Computed values

Zn3Se2Te in No. 156, neutral Cu interstitial defect (Cu_i), supercell size: 24 atoms / revTPSS (remark: doubtful) / net spin moment of the cell: 0.003 μB / largest spin moment on one atom: 0.000 μB
Zr2PtPdAlGa in No. 38 / DFT-PBEsol / computed band gap: 0.00 eV